First-principles data

reaction HI* → H* + I* on Ru(0001) precovered with 2.9 tmm per nm², 1.02 nm² cell, tmm: trimethylenemethane
functional: rev-vdW-DF2
I-H distance in the transition state (breaking bond): 1.83 Å
magnitude of the transition state's imaginary frequency (rigid slab): 536 cm-1
net Bader charge on the adsorbate in the transition state: -0.05 e
zero-point correction to the forward barrier: -0.05 eV